Ta2VSi6 (space group C222, #21), (001) surface plane, d_slab = 6.5 Å by DFT-PBEsol => surface energy 2.56 J/m2
bcc iron (space group Im-3m, #229), (001) surface plane, d_slab = 5.6 Å by EAM (force field) => surface energy 1.78 J/m2 [experimental value: Fe (δ, Im-3m): mean surface energy 2.22 J/m² (high temperature, printed temperature unit doubtful)]
PdNiSi2 (space group Pmc21, #26), (010) surface plane, d_slab = 11.7 Å by DFT-PBEsol => surface energy 2.05 J/m2
Nb2CN (space group Imm2, #44), (100) surface plane, d_slab = 6.0 Å by DFT-PBEsol => surface energy 3.04 J/m2